Calculated properties

compound  space group  case  functional  remark  Al 2p core-level shift relative to the perfect crystal [eV]  initial-state Al 2p binding-energy shift with respect to the pristine crystal [eV]  final-state term of the Al 2p CLS (referenced to the defect-free bulk) [eV]
α-Al2O3  R-3c  F on O's site next to F on O's site, charge -2, atom: Al with 3 O at 1.94 to 2.15 Å, 1.2 Å from the defect  r2SCAN ΔSCF  such values missed their lab check, which had only other elements  -2.23  -1.39  -0.84